Simulation summary

LDA predicts that LiPd2Cu [Fm-3m] has a theoretical E$_{gap}$ of 0.00 eV.